Calculated properties

When V_N-S_N in c-BN (charge +1, spin 1/2, about Cs symmetry, nucleus: S with 4 B at 1.79 to 1.87 Å, part of the defect, 2.95 Å from the atom with the most spin) is calculated with r²SCAN on HSE06 geometries (remark: a lower, rearranged state exists), the ³³S nuclear quadrupole coupling constant is -4.02 MHz and the ∫(ρ↑ − ρ↓) dV over the atom's Voronoi cell is 0.015 electrons. We ran rev-vdW-DF2 on the reaction AlH₃F* → AlH₂F* + H* on Al-terminated D023-ZrAl₃(110) (remark: this method puts whole depositions too far uphill) and found that its ΔE of reaction with adsorbates at infinite separation is -0.28 eV. When a surface O atom (bonded to 2 Ta; 2.0 Å below the adsorbate-free surface's top heavy atom) beside the adsorbed product of the step O-H* + O-AlMe2* → (O)2AlMe* + CH4 (earlier: AlMe3 monomer binds at O-H and loses Me as CH4) on amorphous Ta2O5 with 4.7 OH per nm² (coverage 0.79 per nm²) is calculated with r²SCAN ΔSCF on r²SCAN+rVV10 geometries (remark: its lab check passed, but had no case like this; one small patch, and a learned potential made the glass; the surface is metastable, as it has a lower form; the product may have lower forms), the BE(O 1s) relative to E_vac of the surface prior to adsorption (single-line experimental calibration) is 534.92 eV, the O 1s CLS relative to the substrate component is -0.31 eV, the initial-state contribution to the O 1s core-level shift relative to the substrate peak is -0.41 eV and the ΔBE_final(O 1s) vs. substrate peak is 0.10 eV. We ran HSE on Si on Ga's site next to a vacancy of Ga in zinc-blende GaP in F-43m (charge -1, spin 1/2, about C1 symmetry, nucleus: P with 4 Ga at 2.36 to 2.38 Å, 3.84 Å from the atom with the most spin, the higher in isotropic coupling's size of 2 such) and found that its ∫(ρ↑ − ρ↓) dV over the atom's Voronoi cell is 0.038 electrons, its site-projected net spin of s character (PAW sphere) is 0.002 electrons and its p-orbital spin population in the atom's PAW sphere is 0.023 electrons. When Nᵢ in WC in No. 187 (kick-out geometry (lowest energy), N in the C site with the ejected C nearby, 1 C neighbours of N, host C moved off lattice positions, N source NH₃, by-product H₂) is calculated with r²SCAN+rVV10 on rescaled r²SCAN geometries (remark: not checked against measurements), the solution energy without ZPE correction is 4.80 eV and the dissolution energy with r2SCAN zero-point correction is 4.45 eV. When gaseous IrCl3Br (name: bromotrichloroiridium) is calculated with G0W0@ωB97X-D3(BJ)//ωB97X-D3(BJ) (remark: not checked against measurements; a ground state's spin is unsure), the IE of occupied level 19, numbered from the top with degenerate levels merged is 14.4 eV, the IE of occupied level 20, numbered from the top with degenerate levels merged is 14.7 eV, the IE of occupied level 21, numbered from the top with degenerate levels merged is 15.0 eV, the IE of occupied level 22, numbered from the top with degenerate levels merged is 15.5 eV, the IE of occupied level 23, numbered from the top with degenerate levels merged is 15.7 eV and the IE of occupied level 24, numbered from the top with degenerate levels merged is 16.0 eV. When Cl diffusion along the Σ13 (431)[-111] symmetric tilt grain boundary in fcc Cu is calculated with r²SCAN (remark: this method missed its lab check), the E_a along [1̄11], with any defect formation energy included is 1.24 eV and the E_a along [25̄7], with any defect formation energy included is 1.24 eV. We ran rev-vdW-DF2//r²SCAN+rVV10 on clean NiO(100) with adsorbed OH (adsorbed without dissociation, 0.73/nm²) (remark: not checked against measurements; the gap nearly closes, so it's sensitive to the cell and method; no Hubbard U) and found that its energy of adsorption, negative when adsorption is favorable is -2.49 eV. When an O atom (bonded to 1 In and 2 Ga at 1.84 to 2.11 Å) in a-InGaZnO (In:Ga:Zn = 1:3:6) (defect-free, melt-quenched sample 8) is calculated with LAK on r²SCAN geometries (remark: such values missed their lab check; a learned potential made the glass), the ¹⁷O C_Q is 4.48 MHz. We ran HSE06 on r²SCAN geometries on an H atom (neighbours In at 1.86 Å (which has 5 O), In at 2.36 Å (5 O); nearest O at 2.73 and 2.75 Å) at an O vacancy holding one H (charge +1; as H on metal; the missing O was bonded to 3 In and 1 Ga; nearest metals In at 2.0 Å, In at 2.4 Å, Ga at 2.5 Å, In at 2.6 Å and In at 2.8 Å) in amorphous indium-gallium oxide (3:1 In:Ga) (remark: such values missed their lab check, which had only other elements; a learned potential made the glass; includes a lasting rearrangement of the glass) and found that its quadrupolar coupling C_Q(²H) is 0.035 MHz and its η (EFG) is 0.18. We ran HISS on a threefold-coordinated Si atom (O_3≡Si•) near the interface of SiO₂ on Si(001) (model 2) (2.6 Å into the amorphous SiO2 from interface 1, total charge +1, reaction: Si-H → bare Si + H on a nearby anion) (remark: one path at one site in one model; the same calculation in HSE06 missed its lab check) and found that its E_TS (ref. neutral passivated site + h⁺ at the Si VBM) is 3.95 eV. We ran r²SCAN+rVV10//rev-vdW-DF2 on CH3CNC(CH)CH2 adsorbed on Al/Cu-terminated θ-CuAl2(101) (remark: the same calculation in rev-vdW-DF2 missed its lab check) and found that its formation energy referenced to gas-phase CH₄, NH₃ and H₂ is 6.76 eV. When gaseous TeO(OH) (name: hydroxooxotellurium) is calculated with binary-encounter-Bethe (BEB) theory on G0W0 levels//ωB97X-D3(BJ) (remark: not checked against measurements), the k_iz (Maxwellian, T_e = 2 eV) is 2.5e-16 m³/s, the k_iz (Maxwellian, T_e = 3 eV) is 1.9e-15 m³/s, the k_iz (Maxwellian, T_e = 5 eV) is 1.1e-14 m³/s and the k_iz (Maxwellian, T_e = 10 eV) is 5.7e-14 m³/s. We ran rev-vdW-DF2 on a pair of identically oriented GaS monolayers undergoing interlayer slip from AbbA BccB to AbbA CaaC stacking (under -2% biaxial strain, stacking listed bottom to top, anions in uppercase) (remark: not checked against measurements; this method probably binds layers somewhat too strongly) and found that its binding energy per area between adjacent layers is 16.07 meV/Å², its sliding energy barrier is 12.03 meV per unit cell and its area-normalized sliding barrier is 1.116 meV/Å². When the product complex of the gas-phase silylation WH2Cp2 + Si2Cl6 → WH(SiCl3)Cp2 + SiHCl3 (spin singlet) is calculated with PW6B95-D3(BJ)//ωB97X-D3(BJ) (remark: not checked against measurements), the 298 K enthalpy referenced to the isolated reactants is -117.9 kJ mol⁻¹. We ran PBE0-D3(BJ)//ωB97X-D3(BJ) on an intermediate of the gas-phase ligand exchange NiCl2 + Al(C2H5)3 → Ni(C2H5)Cl + Al(C2H5)2Cl (triplet, with both the old and the new bonds) (remark: not checked against measurements) and found that its 298 K enthalpy referenced to the isolated reactants is -161.7 kJ mol⁻¹. When a surface Mo atom (bonded to O and 10 Mo, and to O of the adsorbate; 1.0 Å below the adsorbate-free surface's top heavy atom) beside reacted Hf(OtBu)4 (split into C12H27HfO3 (on O) and C4H9O (on Mo)) on Mo(110), with half a layer of O in threefold hollows (2×1) (coverage 0.55 per nm²) is calculated with r²SCAN ΔSCF on r²SCAN+rVV10 geometries (remark: its lab check passed, but had no case like this; other products may be lower), the Mo 3d5/2 core-level binding energy (CLBE, Fermi-level reference, aligned to one measured peak) is 228.28 eV, the Mo 3d5/2 CLS relative to the substrate component is 0.38 eV, the initial-state contribution to the Mo 3d5/2 core-level shift relative to the substrate peak is 0.56 eV and the ΔBE_final(Mo 3d5/2) vs. substrate peak is -0.18 eV. We ran ωB97X-D3(BJ) on the abstraction Ti(CH₃)Cl₃(g) + CH₃(g) → Ti(CH₃)Cl₂(g) + CH₃Cl(g) and found that its S(products) − S(reactants) at 298 K and 1 bar is 28.2 J/(mol K) and its zero-point energy correction to the reaction enthalpy is 13.9 kJ mol⁻¹. We ran GGA-PBEsol on Zn₀.₆₇Mg₀.₃₃O (wurtzite), Sc content 8.33% of cation sites, compensating cation vacancies 4.17% of cation sites (σ = 0, monodomain, single SQS configuration, Zn₂₆Mg₁₆Sc₄O₄₈) (remark: not checked against measurements) and found that its 31 component of the piezoelectric stress tensor e is -0.44 C/m2, its 15 component of the piezoelectric stress tensor e is -0.33 C/m2 and its e31,f is -2.19 C/m2. We ran rev-vdW-DF2 on the conversion of surface-bound CH₃CH(CH₃)OH to surface-bound CH₃CH(CH₃)O and one H adatom on Ru(0001) with acac preadsorbed at an areal density of 2.5 nm⁻² (1.59 nm² cell, acac: acetylacetonate) (remark: this method missed its lab check on clean surfaces' barriers; the barrier may be too high, as the path starts above the reactants' lowest state; the clean surface's cell may differ in width) and found that its TS energy shift, covered minus clean surface, gas-referenced is 0.25 eV. When the post-reactive complex for YCl₃ + SiH₂I₂ → YCl₂I + SiH₂ClI (ligand exchange, gas phase) (spin singlet) is calculated with ωB97M-V//ωB97X-D3(BJ) (remark: not checked against measurements), the 298 K enthalpy referenced to the isolated reactants is -73.1 kJ mol⁻¹. We ran r²SCAN on an ordered monolayer of NbOI₂-type TaOClBr with alternating Cl and Br bridges whose metals pair up across Cl (structure relaxed starting from a polar configuration) (remark: the same calculation in r2SCAN+rVV10 missed its lab check; it has no polar well; another form is lower than the polar one) and found that its metal-site polar displacement along the M–O chains is 0.000 Å. When AB-type thermal ALD of Rh on Rh(211) (A = Rh(EtCp)(COD), B = O₃) (doses: 10 Pa for 2 s then 100 Pa for 10 s, with 5 s purges, cod: 1,5-cyclooctadiene) is calculated with a mean-field microkinetic model on optB88-vdW//rev-vdW-DF2 (worse than guessing on published processes) (remark: this model missed its lab check; depends on steps whose barriers are unknown; every site acts as a step edge in the model; the precursor already loosens a ligand as it lands; the model has no sink for the precursor's carbon, so any that stays limits growth; crowding rests on a rough rule; saturation is unsure, as dense layers rebuild the surface; no growth of Rh, with solid RhO2 favoured; that may be false, as this functional puts deposition too far uphill), the net growth per cycle of rhodium at a deposition temperature of 100 °C is 0.00 atoms/nm². We ran HSE on C on Si's site next to S on O's site in α-quartz SiO2 in P3221 (charge +1, spin 1/2, about C1 symmetry, nucleus: O with 2 Si at 1.61 Å, 3.29 Å from the atom with the most spin) and found that its ¹⁷O principal hyperfine coupling constant (smallest in magnitude) is -4.94 MHz, its ¹⁷O A-tensor eigenvalue of intermediate magnitude is -4.98 MHz, its largest-magnitude principal value of the ¹⁷O hyperfine tensor is -10.3 MHz and its core correction A_1c to the ¹⁷O Fermi-contact hyperfine coupling is 1.17 MHz. We ran HSE06-D3(BJ)//r²SCAN+rVV10 on the ligand transfer F* + GaCl3 → Cl* + GaFCl2, which hands Cl to a top Zr atom (originally bonded to 6 F) on β-ZrF₄ (100) facet (in-plane supercell area: 1.54 nm2) (remark: r2SCAN+rVV10 missed its lab check on barriers; a higher saddle may lie on the way) and found that its activation barrier relative to the adsorbed state is 0.53 eV, its transition state energy with respect to the separated reactants is -0.69 eV, its reverse activation barrier relative to the adsorbed products is 0.12 eV and its overall energy barrier, desorption included (largest energy rise from any state to any later state) is 1.82 eV. We ran HSE on Zr_La-F_O in hexagonal La₂O₃ in No. 164 (charge +1, spin 1/2, on the O site with 6 La at a mean 2.73 Å, about C1 symmetry, nucleus: La with 7 O at 2.34 to 2.78 Å, 6.39 Å from the atom with the most spin) and found that its ∫(ρ↑ − ρ↓) dV over the atom's Voronoi cell is 0.003 electrons, its d-orbital spin population in the atom's PAW sphere is 0.002 electrons and its atomic f spin population ρ_f (PAW sphere) is 0.001 electrons. When the reaction O-H* + Ti(NMe2)4 → O-Ti(NMe2)3* + HNMe2 (first ligand exchange) on hydroxylated Y₂O₃ (bixbyite) (111), 3.1 bridging OH/nm^2 (1.94 nm² simulation cell) is calculated with r²SCAN+rVV10 (remark: not checked against measurements), the overall reaction energy, from separated reactants to separated products is -1.79 eV, the pre-desorption reaction energy, from separated reactants to adsorbed products is -2.43 eV and the E_des of the gaseous product is 0.65 eV. When Mn_6 on hydroxylated m-HfO₂(1̄11) (2.3 terminal and 2.3 bridging OH groups per nm²) (most stable 3D or vertical isomer) is calculated with r²SCAN+rVV10, the closest Mn···Mn contact within the cluster is 2.42 Å, the d_min to surface O is 2.01 Å, the net Bader charge of the cluster is 0.96 e, the net Hirshfeld spin moment of the cluster is 0.3 μB and the cluster/support interaction energy with the isolated cluster kept at its adsorbed geometry (positive for attraction) is 5.27 eV. We ran r²SCAN+rVV10 on the band of the C-H stretch of CH3 bonded to N (mixed with the antisymmetric C-H stretch of CH3 bonded to N; the higher in wavenumber of 2 such; 3 modes per cell) at the reacting site after the step Ti(NMe2)4 → Ti(NMe2)3* + NMe2* on bare Ir(111) (1.0 nm² cell) (remark: such values missed their lab check in r2SCAN+rVV10; the product may have lower forms) and found that its lowest harmonic frequency in the band is 2987 cm^-1 and its harmonic wavenumber of the highest mode in the band is 2994 cm^-1. When the etch step (*Ge)Ge(OH)3 + H2O(g) → *GeH + Ge(OH)4(g) (H2O breaking the last Ge-Ge back bond; once the site has reacted with 2 H2O) on Ge(100)-(2×1), with one H on each dimer atom (1.28 nm² cell) is calculated with transition-state theory on HSE06-D3(BJ)//r²SCAN+rVV10 with a ωB97M-V cluster correction (remark: r2SCAN+rVV10 missed its lab check on barriers), the log10 of the elementary-step rate per free surface site in s⁻¹ from the gas at p = 1 Torr and T = 25 °C is -20.8, the log10 of the elementary-step rate per free surface site in s⁻¹ from the gas at p = 1 Torr and T = 250 °C is -11.1, the log10 of the elementary-step rate per free surface site in s⁻¹ from the gas at p = 1 Torr and T = 600 °C is -5.8, the log₁₀[k(25 °C)/s⁻¹] for reaction from the adsorbed complex is -17.0, the log₁₀[k(250 °C)/s⁻¹] for reaction from the adsorbed complex is -4.7 and the log₁₀[k(600 °C)/s⁻¹] for reaction from the adsorbed complex is 1.8. When the vapor-phase oxidative addition Rh(Me-amd)(CO)₂ + CH₃CH₂I ⟶ Rh(Me-amd)(C₂H₅)I(CO)₂ (Me-amd: N,N'-dimethylacetamidinate) is calculated with ωB97M-V//ωB97X-D3(BJ) (remark: this method missed its lab check on activation energies; backside and radical paths weren't searched), the 298 K activation enthalpy for the singlet channel measured from the separated-reactant asymptote is 161.7 kJ mol⁻¹. We ran HSE06 ΔSCF on r²SCAN geometries on an O atom (neighbours In at 2.05 Å (which has 5 O), Zn at 2.05 Å (4 O), Zn at 2.06 Å (4 O), In at 2.16 Å (5 O); 2.5 Å from the defect) at an O vacancy (charge +2; the missing O was bonded to 2 In and 2 Zn; nearest metals In at 2.3 Å, In at 2.5 Å, Zn at 2.5 Å, Zn at 2.7 Å and Zn at 2.8 Å) in a-InGaZnO (In:Ga:Zn = 5:1:3) (remark: not checked against measurements; a learned potential made the glass; includes a lasting rearrangement of the glass; without the cell's charged background, about 0.2 eV higher per unit of positive charge) and found that its O 1s binding energy relative to the average for oxygen in the defect-free film is 0.92 eV.